First-principles data

At the rev-vdW-DF2 level, Ti (P63/mmc) shows a cohesive energy of 5.38 eV/atom. Measurements on Ti (α (hcp), P63/mmc) find a cohesive energy of 112.7 kcal/mol (heat of sublimation). At the r²SCAN+rVV10 level, cubic Fe (Im-3m) shows a cohesive energy of 4.88 eV/atom. Experimentally, Fe (Im-3m) has a cohesive energy of 4.29 eV per atom (298 K). According to rev-vdW-DF2, cubic Pb (Fm-3m) has a cohesive energy of 3.15 eV/atom. In experiments on it, the cohesive energy is 195.2 kJ/mol. According to rev-vdW-DF2, hexagonal Ru (P63/mmc) has a cohesive energy of 7.16 eV/atom. In the lab, Ru (hexagonal, P63/mmc) shows a cohesive energy of 6.74 eV per atom. According to RPBE, hexagonal Re (P63/mmc) has a cohesive energy of 7.05 eV/atom. When Re (hexagonal, P63/mmc) is measured, the cohesive energy is 8.03 eV per atom. According to rev-vdW-DF2, cubic Pd (Fm-3m) has a cohesive energy of 4.02 eV/atom. Experiment gives it a cohesive energy of 3.89 eV per atom (0 K). At the RPBE level, Rh (Fm-3m) shows a cohesive energy of 4.99 eV/atom. In the lab, Rh (Fm-3m) shows a cohesive energy of 5.76 eV per atom (heat of sublimation). At the rev-vdW-DF2 level, cubic Ni (Fm-3m) shows a cohesive energy of 4.88 eV/atom. Measurements on it find a cohesive energy of 4.44 eV per atom (fcc). At the r²SCAN+rVV10 level, cubic Pt (Fm-3m) shows a cohesive energy of 6.11 eV/atom. In the lab, it shows a cohesive energy of 564 kJ/mol, or 5.85 eV per atom (fcc).